DFT-PBEsol gives YPt2Al [P63/mmc] a bulk modulus K of 143 GPa.
PET-MAD-S 1.6 (machine-learned potential) gives a neutral Cd interstitial (Cd_i) in ordered CdSe0.2Te0.8 [I-4m2] (vs. pure elements, 30 atoms/cell) an energy of formation of 1.54 eV.
DFT (LDA) predicts that a substitutional Hf impurity at the In site (Hf_In) (site 2 of 2) in InVO4-I (1-in-4 replacement) (remark: doubtful: it includes the strain energy of another functional's geometry) has an energy of substitution of -4.54 eV.
DFT-HSE06 gives a neutral Hf vacancy (VHf) (next to 3 Se and 3 Te) in a sheet of HfSeTe (vs. pure elements, 27 atoms/cell) (remark: doubtful: it includes the strain energy of another functional's geometry) an energy of formation of 5.85 eV.
DFT-r2SCAN predicts that a neutral Ga vacancy (VGa) in Rh2AgGa2 [P4/mbm] (30 atoms per supercell) has a mean density of states in a window of roughly ±0.4 eV centred on EF of 0.418 states/eV per atom.
DFT-r2SCAN gives Sc2SiSe (10-10) [R-3m] (film thickness 10.9 Å) a nearest-neighbor distance averaged over all atoms of 2.625 Å, a vertical distance between the film's topmost and bottommost nuclei of 10.10 Å and a minimum nearest-neighbour distance of 2.478 Å.
DFT-HSE06 predicts that InGeGaTe3 (11-20) [P3m1] (film thickness 8.4 Å) has a calculated energy band gap of 0.00 eV.
sX-LDA predicts that Cd2ZnSeTe2 (100) [Cmc21] (film thickness 13.2 Å) has an electron affinity of 4.10 eV.
DFT-HSE06 gives the (001) surface of Ni2B [Pnma] (9.3 Å film) an E_vac − EF of 4.86 eV.
DFT-HSE06 predicts that a substitutional Lu impurity at the Y site (LuY) in YFe2Ga2C [P4/mmm] (1-in-4 replacement) has a mean density of states in a window of roughly ±0.4 eV centred on EF of 0.253 states/eV per atom.
DFT (LDA) gives a substitutional Te impurity at the S site (TeS) (next to 1 Ag and 3 In) in AgInS2 [Pmn21] (1-in-16 replacement) (remark: doubtful: it includes the strain energy of another functional's geometry) an energy of substitution of 0.73 eV.
r²SCAN+SOC predicts that SrTiF6 [R-3m] has a calculated energy band gap of 5.02 eV.
DFT-HSE06 predicts that MgAc2O4 [I4/mmm] has a volume of 14.5 Å^3/atom.
vdW-DF-cx predicts that ordered LaSe0.75S1.25 [P1] (remark: doubtful: it includes the strain energy of another functional's geometry) has a formation energy per atom of -2.08 eV per atom.
DFT-r2SCAN predicts that a substitutional Si impurity at the N site (SiN) in CsC2N2I3 [Pmmn] (1-in-8 replacement) has an energy of substitution of 3.97 eV.
DFT-HSE06 predicts that a slab cut parallel to the (010) plane of Ca2VO4 (approximately 14 Å thick, indexed in the ordered unit cell, with Pb on the outermost Ca sites) has a magnetic moment of 0.14 Bohr magnetons per atom.
r²SCAN+SOC gives neutral interstitial N (N_i) in Y2AgGe2 [P4/mbm] (30 atoms per supercell) a mean density of states in a window of roughly ±0.4 eV centred on EF of 0.355 states/eV per atom.
DFT-PBEsol gives a neutral As vacancy (VAs) (site 2 of 4) in InAl5P2As4 [Pm] (vs. pure elements, 24 atoms/cell) an energy of formation of 2.50 eV.
DFT-HSE06 predicts that a substitutional Sb impurity at the Si site (SbSi) (site 2 of 2) in Pt4Ni2GeSi2 [Pm] (1-in-8 replacement) has a mean density of states in a window of roughly ±0.4 eV centred on EF of 0.148 states/eV per atom.
AM05 predicts that TeSe (001) [P212121] (film thickness 16.8 Å) has an IP of 4.58 eV.
DFT-HSE06 predicts that BaTiH4 (11-20) [R-3m] (film thickness 8.6 Å) (remark: doubtful: it includes the strain energy of another functional's geometry) has a γ_surf of -0.24 J m⁻².
DFT-r2SCAN predicts that Ir3Co4 (11-20) [R3m] (film thickness 6.6 Å) (remark: doubtful) has a γ_surf of 2.58 J m⁻².
In the lab, AlN (phase not stated) shows a band gap of 6.2 eV (298 K, second group's measurement, ±0.1 eV, optical absorption). DFT-HSE06 gives AlN [Fm-3m] a calculated largest spacing between adjacent energy levels near the Fermi level of 6.082 eV and a calculated HOMO-LUMO gap of 6.082 eV.
PET-OMat-S (machine-learned potential) predicts that TiV5Mn4 [P4/mmm] has a C44 of 81.94 GPa, a Poisson's ratio νH in the Hill approximation of 0.296, a longitudinal wave speed cL in a polycrystal of 6.820 km/s, an aggregate shear-wave velocity VS of 3.674 km/s and a Debye temperature from elastic constants of 526.3 K.